Q: What does N12 give for alpha-magnesium pyrovanadate (-1% uniaxial deformation along [010])?
A: The calculated smallest direct gap is 3.069 eV.

Q: What does DD-r²SCANH give for H4Hg2As2BrCl (space group Pmm2, orthorhombic)?
A: The calculated smallest direct gap is 3.519 eV.

Task: estimate the WC result for Ga2AlPSe3 (space group Cm).
Answer: calculated smallest direct gap 0.511 eV

Task: estimate the HSE06 hybrid DFT result for 4H-SiC (space group P63mc) (+3% shear strain between [1-100] and [11-20]).
Answer: calculated smallest direct gap 4.281 eV, hole mass (harmonic mean over directions) 0.649 m_e, energy relative to the unstrained cell 5.999 meV/atom and shear stress 6.240 GPa
When unstrained SiC (3C, F-43m) is measured, the smallest direct gap is 6.0 eV (298 K). When unstrained SiC (4H, P63mc) is measured, the hole mass is 1 m_e (300 K).

Task: estimate the DFT (PBEsol) result for AgCNS (space group C2/c, monoclinic) (-1.5% (100) biaxial strain) (remark: doubtful: it relaxed to a cell whose proportions differ from the given one's by over 8%).
Answer: calculated smallest direct gap 2.486 eV

Q: What does r²SCAN+D3(BJ) give for C6H10N2O4 (space group Ibam, orthorhombic) (at p = 6 GPa)?
A: The calculated smallest direct gap is 1.625 eV.

Q: What does GW (G0W0@r²SCAN) give for PbZr2SrBa2O9 (space group P-3m1, trigonal)?
A: The calculated smallest direct gap is 4.886 eV.

Task: estimate the GLLB-SC result for InAl3P4 (space group Amm2) (+2% biaxial strain in the (100) plane, other dimensions held).
Answer: calculated smallest direct gap 2.514 eV

Task: estimate the HSE06 hybrid DFT result for bismuth indate (BiInO3) (space group Pnma, orthorhombic).
Answer: calculated smallest direct gap 3.812 eV

Task: estimate the HSE06 hybrid DFT result for AuYTe2 (space group P-3m1, trigonal).
Answer: calculated smallest direct gap 1.072 eV

Task: estimate the WC result for NbTaPb4O9 (space group P3c1, trigonal).
Answer: calculated smallest direct gap 2.282 eV

Task: estimate the HSE06 hybrid DFT result for Ag4CuAuV2Te8 (space group I-4m2).
Answer: calculated smallest direct gap 1.336 eV